Simulation summary

CrNb₆Rh [I4/mmm] was studied in r²SCAN, where its ρλ figure of merit along the worst transport axis equals 17.0 ×10⁻¹⁶ Ω m².
CaF₆Li₂Zn [R3] was studied in r²SCAN, where its m_h* (ab plane) equals 20 m_e and its m_h* along c equals 14 m_e.
Within r²SCAN, the Mössbauer signal from 121Sb nuclei in Ag₄SbSe [P4/mmm] is found to have a chemical isomer shift of antimony with respect to InSb of 0.00 mm/s, a Sb Mössbauer quadrupole coupling constant e²qQ of 3.65 mm/s, a Sb-site V_zz of -8.33 ×10²¹ V/m² and an EFG asymmetry parameter η at the Sb site of 0.00.
Within r²SCAN, La15Mg4In [P4/mmm] is found to have an unscreened Drude plasma energy of 3.64 eV, a lowest unscreened intraband plasma energy over electric-field directions of 3.40 eV, a lowest plasmon energy of 9.65 eV, a quasi-static Q_LSPR (−ε_1/ε_2) at 633 nm of 0.77, a solar absorptance α_s (opaque) of 31 % and a luminous transmittance of a 10 nm thick film of 23 %.
Within r²SCAN, In₇Mg₂ [P3̄1m] is found to have an interband imaginary permittivity ε″ at 0.5 eV of 161, an interband imaginary permittivity ε″ at 0.75 eV of 128, an interband imaginary permittivity ε″ at 1 eV of 77, an interband imaginary permittivity ε″ at 1.25 eV of 48, an interband imaginary permittivity ε″ at 1.5 eV of 36 and an interband imaginary permittivity ε″ at 2 eV of 18.
Br₂Cl₂PdRb₂ [Cmmm] was studied in r2SCAN+rVV10, where its valence-band separation E_v1 − E_v2 equals 0.16 eV.
NbRu₅Sc₂Si₂ [P4/mbm] was studied in r²SCAN, where its interband imaginary permittivity ε″ at 3 eV equals 26 and its interband imaginary permittivity ε″ at 5 eV equals 14.
CaCr₂O₇ [P2₁] was studied in r2SCAN+SOC, where its r2SCAN band gap with spin-orbit coupling equals 2.53 eV.
CsCl-type OsSi was studied in r²SCAN, where its 5d-projected local density of states at the Fermi level per eV per osmium atom equals 0.11 and its 3p-projected local density of states at the Fermi level per eV per silicon atom equals 0.042.
CaAgAu2 [P4/mmm] was studied in r²SCAN, where its formation energy equals -0.49 eV/atom.
Within r²SCAN, CuHf₂Mn [P4/mmm] is found to have a Hf-site V_zz of -0.06 ×10²¹ V/m², an EFG asymmetry parameter η at the Hf site of 0.00, a magnitude of C_Q(Hf) of 5.02 MHz, a highest-frequency Hf NQR line of 1.08 MHz, a Mn-site V_zz of -0.40 ×10²¹ V/m² and an EFG asymmetry parameter η at the Mn site of 0.00.
Within r2SCAN+rVV10, AsCsTe₃Zn [P2₁/m] is found to have a Cs 5p PDOS per atom integrated over occupied states of 6.0, a band center ε_5p − E_VBM of occupied Cs states of -8.67 eV, a Zn 3d PDOS per atom integrated over occupied states of 10, a band center ε_3d − E_VBM of occupied Zn states of -6.65 eV, an As 4s PDOS per atom integrated over occupied states of 1.9 and a band center ε_4s − E_VBM of occupied As states of -10.06 eV.
Ba₂P₂Pd [C2/m] was studied in r2SCAN+rVV10, where its elastic stiffness constant C44 equals 29.9 GPa, its elastic stiffness constant C55 equals 39.4 GPa, its elastic stiffness constant C66 equals 23.8 GPa, its elastic stiffness constant C15 equals -2.9 GPa, its elastic stiffness constant C25 equals 5.0 GPa and its elastic stiffness constant C35 equals -2.5 GPa.
Within r²SCAN, C₂ScW [P6₃/mmc] is found to have a volume of 11.1 Å^3/atom.
CaCl₆KLa [P3̄1c] was studied in HSE, where its computed band gap equals 6.58 eV.
Within r²SCAN, Au₂Ga₃Mg₃Rh [P6̄2m] is found to have a Ga-site V_zz of -4.43 ×10²¹ V/m², an EFG asymmetry parameter η at the Ga site of 0.04, a magnitude of C_Q(Ga) of 18.3 MHz and a highest-frequency Ga NQR line of 9.15 MHz.
Within r2SCAN+rVV10, C₁₂H₂₂Co₅O₁₄ [P1̄] is found to have a Curie temperature of 56 K, a mean-field ordering temperature of 159 K, a T_CW of -98 K and a spin-wave bandwidth of 33 meV.
AlBCs₂S₄ [Fddd] was studied in r2SCAN+rVV10, where its electron band mass equals 0.83 m_e.
Within r²SCAN, BaIrO₆Ru [P312] is found to have a Ba 5p PDOS per atom integrated over occupied states of 5.9, a band center ε_5p − E_VBM of occupied Ba states of -11.58 eV, a Ru 4d PDOS per atom integrated over occupied states of 5.6, a band center ε_4d − E_VBM of occupied Ru states of -4.35 eV, an Ir 5d PDOS per atom integrated over occupied states of 6.4 and a band center ε_5d − E_VBM of occupied Ir states of -4.19 eV.
CdMgTe₂ [P4̄m2] was studied in r2SCAN+rVV10, where its m_n* parallel to the (001) plane equals 0.16 m_e and its electron mass parallel to the c-axis equals 0.18 m_e.
Within r²SCAN, Y2RuIrAl [Imm2] is found to have an Y 4d PDOS per atom integrated over occupied states of 2.0, a barycentre of the filled part of the Y 4d band referenced to the Fermi energy of -2.44 eV, a Ru 4d PDOS per atom integrated over occupied states of 7.6, a barycentre of the filled part of the Ru 4d band referenced to the Fermi energy of -1.91 eV, an Ir 5d PDOS per atom integrated over occupied states of 8.1 and a barycentre of the filled part of the Ir 5d band referenced to the Fermi energy of -2.70 eV.
HfNi5Si [P4/mmm] was studied in r²SCAN, where its unscreened Drude plasma energy equals 2.80 eV, its lowest unscreened intraband plasma energy over electric-field directions equals 2.65 eV, its lowest plasmon energy equals 17.25 eV, its solar absorptance α_s (opaque) equals 41 %, its luminous transmittance of a 10 nm thick film equals 14 % and its width of the hyperbolic frequency range equals 0.00 eV.
CdO₉P₂V₂ [Pnma] was studied in r2SCAN+U, where its DOS effective mass m_d* of the conduction band equals 8.5 m_e, its N_C (300 K) equals 6.2e+20 per cm³, its splitting between the lowest CB and the next like-spin CB equals 0.00 eV, its exchange splitting between the conduction band minima of the two spin channels equals 1.21 eV, its effective hole mass equals 3.8 m_e and its m_dh* equals 2.2 m_e.
Within r2SCAN+U+rVV10, Cl₆MgMnRb₂ [R3̄m] is found to have a shortest Mg–Cl bond length of 2.46 Å, a shortest Mn–Cl bond length of 2.51 Å and a shortest Rb–Cl bond length of 3.53 Å.
Al₇Ga₁₂Zn [R3̄] was studied in r²SCAN, where its elastic stiffness constant C11 equals 72.2 GPa, its elastic stiffness constant C12 equals 64.4 GPa, its elastic stiffness constant C13 equals 53.5 GPa, its elastic stiffness constant C33 equals 50.9 GPa, its elastic stiffness constant C44 equals 6.8 GPa and its elastic stiffness constant C14 equals 5.4 GPa.
NaLa2OsO6 [P21/c] was studied in r²SCAN, where its ΔE to next VB (same spin) equals 0.03 eV.
Within r2SCAN+rVV10, PaRb₂Te₄Tl [P2/m] is found to have an electron effective mass along b of 3.4 m_e.
TlNpO4 [C2/c] was studied in r²SCAN, where its DOS effective mass m_d* of the conduction band equals 39 m_e, its N_C (300 K) equals 6.1e+21 per cm³, its energy of the next conduction band above the lowest one equals 0.00 eV, its effective hole mass equals 2.9 m_e, its m_dh* equals 4.7 m_e and its N_v at 300 K equals 2.5e+20 per cm³.
hcp H₃Y [P6₃cm] was studied in r²SCAN, where its distance between nearest hydrogen atoms equals 2.13 Å and its shortest Y–H bond length equals 2.13 Å.
Within r²SCAN, Ca2LaAg3 [Cmmm] is found to have a mean Ca Bader volume of 15.2 Å³, a mean La Bader volume of 24.7 Å³ and a mean Ag Bader volume of 33.4 Å³.
LiH₂C₅O₄ [P1̄] was studied in r2SCAN shifted to the HSE06 gap, where its long-wavelength refractive index equals 1.72, its high-frequency dielectric constant equals 2.98, its optical constant n at 589 nm equals 1.77, its long-wavelength birefringence equals 0.394, its 589 nm birefringence equals 0.451 and its Abbe number equals 19.
NiZrTeO6 [P-31c] was studied in r2SCAN+U, where its Te 5p PDOS per atom integrated over occupied states equals 1.2, its band center ε_5p − E_VBM of occupied Te states equals -5.48 eV, its O 2p PDOS per atom integrated over occupied states equals 5.0 and its band center ε_2p − E_VBM of occupied O states equals -2.46 eV.